Computed values

| Crystal | Space group | Method | Remark | Formation enthalpy [eV atom⁻¹] | experiment |
|---|---|---|---|---|---|
| Cd2CaSb2 | P-3m1, trigonal | r2SCAN | - | -0.59 | - |
| AlRu2Nb | P4/mmm, tetragonal | PBEsol | - | -0.57 | - |
| Zr2HfCN2 | I4/mmm | PBEsol | - | -1.69 | - |
| SiTiN2 | P4/nmm | PBEsol | - | -1.00 | - |
| ordered Ge0.25Si0.75 | R3m, rhombohedral | PET-MAD-S 1.6 (machine-learned potential) | - | 0.00 | - |
| Cu3Ni | P4/mmm, tetragonal | PET-OMat-S (machine-learned potential) | - | 0.01 | - |
| Mo2RuCu | P4mm | PET-OMAD-S (machine-learned potential) | - | 0.22 | - |
| iron pyrite (FeS2) | - | LDA | - | -0.92 | formation enthalpy -178.2 kJ/mol (pyrite, 298 K) |
| InGa2ScN4 | Cmmm, orthorhombic | LDA | doubtful: it includes the strain energy of another functional's geometry | -0.67 | - |
| RuWN | R3m, rhombohedral | PBE | - | 0.10 | - |
| Rh3Al2Be | P-3m1, trigonal | LAK | doubtful: it includes the strain energy of another functional's geometry | -0.96 | - |
| zinc-blende ZnSe | F-43m, cubic | PBEsol | - | -0.67 | formation enthalpy -163 kJ/mol, or -0.8447 eV/atom (298 K) |